{"compound": "bixbyite In2O3", "space_group": "Ia-3", "system": "N on O's site next to interstitial F, charge -1, spin 1/2, about C1 symmetry, nucleus: In with 5 O at 2.12 to 2.27 Å and 1 F at 2.22 Å, 2.57 Å from the atom with the most spin", "method": "PBEsol on HSE06 geometries", "remark": "a lower, rearranged state exists; the isotropic part lacks core polarization", "A_iso(¹¹⁵In) [MHz]": -142, "¹¹⁵In anisotropic HF coupling A_aniso (A∥ = A_iso + 2A_aniso) [MHz]": 10.3}